Calculated properties

With DFT-PBEsol, we obtain for Zr₂TiGeO₈ (Cm) (under biaxial strain of -3.6% in the (010) plane) (remark: doubtful) a directionally averaged hole effective mass (harmonic mean) of 1.593 mₑ. With DFT-PBEsol, we obtain for KLi₃H₈N₄ (I-4) (remark: doubtful) a directionally averaged hole effective mass (harmonic mean) of 5.001 mₑ. Calculations on SnGe₃SSe₃ (Pm) with DFT (LDA) yield a directionally averaged hole effective mass (harmonic mean) of 0.302 mₑ, a G_VRH of 26.50 GPa, a Hill-averaged Young's modulus of 65.72 GPa and a Poisson's ratio (Voigt–Reuss–Hill average) of 0.240. With PW91, we obtain for YTaO₄ (P-4m2) (remark: doubtful) a directionally averaged hole effective mass (harmonic mean) of 1.362 mₑ.